Simulation summary

* LaAgOS in P3m1, +3.6% uniaxial strain along [1-100]: GGA-PBE E_strained − E_unstrained 3.075 meV atom⁻¹, longitudinal stress in uniaxial tension (+) or compression (−) 1.338 GPa
* WMoO6 in Amm2, +2% biaxial strain in the (001) plane: GGA-PBE E_strained − E_unstrained 9.496 meV atom⁻¹, mean biaxial stress (tension positive) 5.238 GPa
* MoWS4 in P-6m2, no. 187, (0001) plane strained biaxially by +2%: DFT-LDA E_strained − E_unstrained 12.10 meV atom⁻¹, mean biaxial stress (tension positive) 5.765 GPa
* Hf6S10TeSe, 2D form, under an in-plane biaxial strain of +1%: GGA-PBE E_strained − E_unstrained 1.890 meV atom⁻¹, mean normal membrane stress (tension positive) 0.870 N/m
* NbTaN2 in Amm2, no. 38, under uniaxial strain of +1% in the [100] direction: MACE-MPA-0 (machine-learned potential) E_strained − E_unstrained 1.435 meV atom⁻¹, longitudinal stress in uniaxial tension (+) or compression (−) 4.292 GPa
* willemite-II Si3N4 in I-43d, +2% uniaxial strain along [111]: DFT-LDA E_strained − E_unstrained 5.723 meV atom⁻¹, longitudinal stress in uniaxial tension (+) or compression (−) 9.876 GPa
* AuPd in R-3m, no. 166, (10-10) plane strained biaxially by -0.5%: PET-OMAD-S (machine-learned potential) E_strained − E_unstrained 0.468 meV atom⁻¹, mean biaxial stress (tension positive) -0.978 GPa
* InGaP2 in P3m1, +0.8% biaxial strain in the (0001) plane: PW91 E_strained − E_unstrained 1.410 meV atom⁻¹, mean biaxial stress (tension positive) 1.141 GPa
* RuTiSr2O6 in P4/mmm, no. 123, biaxially strained by +1.5% in the (001) plane, cell otherwise fixed: PET-OMAD-S (machine-learned potential) E_strained − E_unstrained 6.614 meV atom⁻¹, mean biaxial stress (tension positive) 5.783 GPa
* Cr2TeO6 in P42/mnm, no. 136, (001) plane strained biaxially by +1.5%: MACE-MPA-0 (machine-learned potential) (remark: not the ground state) E_strained − E_unstrained 4.642 meV atom⁻¹, mean biaxial stress (tension positive) 4.480 GPa
* La5AgPb3 in P63/mcm, +2.4% biaxial strain in the (10-10) plane, other dimensions held: MACE-MPA-0 (machine-learned potential) E_strained − E_unstrained 8.698 meV atom⁻¹, mean biaxial stress (tension positive) 1.653 GPa
* VTiO4 in Cmmm, no. 65, biaxially strained by +1.5% in the (100) plane, cell otherwise fixed: GGA-PBE (remark: doubtful) E_strained − E_unstrained 7.681 meV atom⁻¹